Within r2SCAN+rVV10, the band of the rock of NH2 bonded to Si (one mode per cell) at the reacting site before the step N-HfCl3* + NH3 → N-HfCl2(NH2)* + HCl (earlier: HfCl4 binds at N-H and loses Cl as HCl) on (0001)-oriented β-Si₃N₄ with 6.0 NH₂ and 6.0 NH surface species per nm² (slab model with a cell area of 1.5 nm²) (remark: such values missed their lab check in r2SCAN+rVV10; less sure, as it couples to atoms that were held) is found to have a harmonic wavenumber of 811 cm-1 and a harmonic wavenumber with D in place of H of 690 cm-1.
the gas-phase reaction TeEt2 → TeEt + Et was studied in a collision-limit estimate on CCSD(T)//PBE0-D3(BJ) (remark: not checked against measurements), where its log10 of an upper bound on the high-pressure rate constant in s⁻¹ (200 °C) equals -4.3, its log10 of an upper bound on the high-pressure rate constant in s⁻¹ (300 °C) equals -0.1 and its log10 of an upper bound on the high-pressure rate constant in s⁻¹ (400 °C) equals 2.9.
Within r2SCAN+rVV10//rev-vdW-DF2, the reaction SiF3* → SiF2* + F* on Mo(110) (remark: not checked against measurements) is found to have a reaction energy (each species adsorbed separately) of 0.25 eV.
Within r2SCAN, an iridium dopant on a zinc site in indium gallium zinc oxide (ZnInGaO₄) [R3m] (remark: the spin is unsure) is found to have a unpaired electrons (charge +3) of 0.0, a unpaired electrons (charge +2) of 1, a unpaired electrons (charge +1) of 2, a local moment on the Ir atom (charge +2, in its PAW sphere) of 0.62 μB and a local moment on the Ir atom (charge +1, in its PAW sphere) of 1.35 μB.
Within HSE06 ΔSCF on r2SCAN+rVV10 geometries, an N atom (in C2H6N; bonded to 2 C, and to Si of the surface) of the adsorbed product of the step SiMe3(NMe2) → SiMe3* + NMe2* on clean Si(100)-p(2×2) with buckled dimers (adsorbate coverage of 0.85 per nm²) (remark: not checked against measurements; the product may have lower forms) is found to have a core-level N 1s binding-energy shift (relative to N bonded to 2 C and Si in gaseous SiMe3(NMe2)) of -0.70 eV.
Within PBEsol, TiO₂ in the rutile structure with Mg on 1 of the Ti sites and 1 O site left vacant in 8 formula units (most stable configuration found, (101)-oriented film coherently strained on IrO₂, P1 symmetry, axes of the ideal rutile cell, monodomain, 0 K, fixed strain) (remark: the same calculation in r2SCAN+rVV10 missed its lab check; for one orientation of the dopants; the cell is polar, so this may be a frozen ferroelectric's response; undoped rutile TiO2 comes out much too soft) is found to have a mean static permittivity of 86.8, a static permittivity normal to the film of 96.4, a static permittivity along a of 75.2, a static permittivity along b of 68.9 and a static permittivity along c of 116.
The reaction O-MoCl4* + SiH4 → O-MoHCl3* + SiH3Cl (ligand swap with a co-reactant; following O-H* + MoCl5 → O-MoCl4* + HCl; the grafted Mo is bonded to one O of the surface) on α-cristobalite SiO₂(101) with 4.9 single Si-OH groups per nm² (1.63 nm² simulation cell) was studied in rev-vdW-DF2//r2SCAN+rVV10 (remark: not checked against measurements), where its adsorption energy before reaction (negative if bound) equals -0.11 eV, its reaction energy (from the separated reactants to the separated products) equals 0.20 eV, its reaction energy (from the separated reactants to the adsorbed products, before desorption) equals -0.21 eV and its desorption energy of the gaseous product equals 0.41 eV.
Within r2SCAN+rVV10, a free-standing (110) film of 6 cation layers cut from tetragonal (P42/nmc) HfO2 (indexed on a 3.6 × 3.6 × 5.2 Å cell, at -3% biaxial strain, bare) (remark: not checked against measurements; it may have no barrier to the lower form; only metastable) is found to have a mean cation Bader charge in cation layer 1 (counted from the surface, mean of both faces) of 2.58 e, a mean cation Bader charge in cation layer 2 (counted from the surface, mean of both faces) of 2.66 e and a mean cation Bader charge in cation layer 3 (counted from the surface, mean of both faces) of 2.66 e.
The reaction Co* + 2 Cl* → CoCl2(g) at the added Co atom (originally bonded to 4 Cl) on CoCl₂(101̄4) with one added CoCl₂ unit (in-plane supercell area: 1.49 nm2) was studied in HSE06-D3(BJ)//r2SCAN+rVV10 (remark: not checked against measurements), where its desorption energy of the etch product equals 1.43 eV.
Within LC-ωPBE-D3(BJ)/SMD//B3LYP-D4, the aqueous cleavage of the Si-O bond of Si(CH3)(OH)2-OH (a cluster model of a low-k organosilicate) by H3PO4 (3 further explicit waters, etchant at 1 mol/L, associative path) (remark: this method missed its lab check; the change with temperature is unreliable) is found to have a log10 of the Eyring rate per bond in s⁻¹ (80 °C, 1 mol/L of etchant) of 0.1 and a log10 of the Eyring rate per bond in s⁻¹ (160 °C, 1 mol/L of etchant) of 0.5.
Within HSE06, a bismuth dopant on an aluminum site in sapphire (aluminum oxide) (charge-state-specific ground-state geometry) (remark: not checked against measurements) is found to have a transition level above valence band (+2/+1) of 2.54 eV, a pressure coefficient of the transition level's height above the valence band (+2/+1) of 7 meV/GPa and a pressure coefficient of the transition level's depth below the conduction band (+2/+1) of 44 meV/GPa.
Within r2SCAN+rVV10, wurtzite Al₀.₆₇Sc₀.₃₃N with Ca on 12.5% of the cation sites and compensating vacancies on 4.17% of the N sites (zero stress, one Al₂₆Sc₁₆Ca₆N₄₆ special quasirandom structure (SQS)) is found to have a mean Born effective charge of N (perpendicular to c) of -2.79 e and a mean Born effective charge of N (along c) of -2.98 e.
a-InGaZnO (In:Ga:Zn = 1:1:4) with one O atom replaced by Cl (site: O, original bonds: O–Zn 1.91 Å, O–Zn 1.92 Å, O–In 2.08 Å) was studied in HISS (remark: a learned potential made the glass; not checked against measurements; one site in one model; includes a lasting rearrangement of the glass), where its transition level below conduction band (+1/-1) equals -0.45 eV.
Within detailed balance with unit sticking on optB88-vdW//rev-vdW-DF2, CH₃CHCH₂ on Ni(111) (remark: the same calculation in rev-vdW-DF2 missed its lab check on binding energies) is found to have a log10 of the desorption rate constant in s⁻¹ (200 °C) of 6.5, a log10 of the desorption rate constant in s⁻¹ (300 °C) of 8.4 and a log10 of the desorption rate constant in s⁻¹ (400 °C) of 9.6.
Within PBEsol, one adsorbed Cu atom on an Pd(111) substrate (remark: the same calculation in r2SCAN+rVV10 missed its lab check on barriers) is found to have a hopping diffusion barrier in the easiest direction of 0.130 eV.
N on O's site near the interface of amorphous Al2O3 on amorphous InGaZnO4 (0.2 Å into the amorphous InGaZnO4 from interface 1) was studied in HISS (remark: one site in one model; includes a wider rearrangement of the stack; the same calculation in HSE06 missed its lab check), where its transition level above valence band of amorphous InGaZnO4 (+4/+2) equals 2.22 eV.